Simulation summary

rev-vdW-DF2//r2SCAN+rVV10 run on TiCl4 adsorbed on GaN(10-10), with one NH2 on each top Ga and one H on each top N, coverage 1.01 per nm², intact (remark: not checked against measurements) finished: adsorption energy (negative if bound) = -1.55 eV